Simulation summary

| Formula | Symmetry | System | expt. | Theory | Result |
|---|---|---|---|---|---|
| magnesium cadmium mercury sulfide (MgCdHgS3) | #156 | - | - | PET-OMAD-S (machine-learned potential) | Voigt–Reuss–Hill shear modulus 15.57 GPa; isotropic Young's modulus in the Voigt–Reuss–Hill (VRH) scheme 42.86 GPa; C11 83.99 GPa; C12 47.80 GPa; C13 41.71 GPa; C33 88.94 GPa |
| LuScP2O8 | #119 | - | - | PET-OMAD-S (machine-learned potential) | Voigt–Reuss–Hill shear modulus 75.88 GPa; isotropic Young's modulus in the Voigt–Reuss–Hill (VRH) scheme 195.8 GPa; frequency of the highest optical mode at Γ in the computed cell 1063 cm^-1; alloy formation enthalpy from the I41/amd parent compounds LuPO4 and ScPO4 14.27 meV per atom; νH 0.290; polycrystalline longitudinal elastic wave velocity vl 7.053 km s⁻¹ |
| intermetallic TiAgCuRu | #99 | - | - | MACE-MPA-0 (machine-learned potential) | Voigt–Reuss–Hill shear modulus 31.12 GPa; isotropic Young's modulus in the Voigt–Reuss–Hill (VRH) scheme 84.80 GPa; C11 147.3 GPa; C12 127.2 GPa; C13 90.20 GPa; C33 94.03 GPa |
| lithium zinc cadmium arsenide (Li4Zn3CdAs4) | #215 | - | - | PET-OMAD-S (machine-learned potential) | Voigt–Reuss–Hill shear modulus 38.21 GPa; isotropic Young's modulus in the Voigt–Reuss–Hill (VRH) scheme 93.45 GPa; frequency of the highest optical mode at Γ in the computed cell 364.3 cm^-1; alloy formation enthalpy from the F-43m parent compounds LiZnAs and LiCdAs 6.253 meV per atom; νH 0.223; polycrystalline longitudinal elastic wave velocity vl 4.648 km s⁻¹ |
| silver copper antimonide (AgCuSb2) | #164 | - | - | PET-OMat-S (machine-learned potential) | Voigt–Reuss–Hill shear modulus 16.79 GPa; isotropic Young's modulus in the Voigt–Reuss–Hill (VRH) scheme 46.23 GPa; C11 84.90 GPa; C12 55.85 GPa; C13 45.35 GPa; C33 98.86 GPa |
| Ag3Pd | Pm-3m | - | - | PET-OMAD-S (machine-learned potential) | Voigt–Reuss–Hill shear modulus 41.17 GPa; isotropic Young's modulus in the Voigt–Reuss–Hill (VRH) scheme 111.7 GPa; frequency of the highest optical mode at Γ in the computed cell 190.2 cm^-1; ΔH_mix from the Fm-3m end members Ag and Pd -41.01 meV per atom; νH 0.357; polycrystalline longitudinal elastic wave velocity vl 4.076 km s⁻¹ |
| β-cristobalite silica | #122 | P = 8 GPa | SiO2 (amorphous, vitreous silica) at ambient pressure: shear modulus = 31.1 GPa (298 K); SiO2 (quartz, P3121) at ambient pressure: Young's modulus = 76 GPa (single crystal, whisker, along whisker axis) | PBEsol | Voigt–Reuss–Hill shear modulus 31.88 GPa; isotropic Young's modulus in the Voigt–Reuss–Hill (VRH) scheme 79.17 GPa; C11 89.97 GPa; C12 -0.81 GPa; C13 58.87 GPa |
| rock-salt SrTe | Fm-3m | - | - | PET-OMAD-S (machine-learned potential) | Voigt–Reuss–Hill shear modulus 20.37 GPa; isotropic Young's modulus in the Voigt–Reuss–Hill (VRH) scheme 50.55 GPa; C11 80.71 GPa; C12 8.36 GPa; C44 13.60 GPa; νH 0.241 |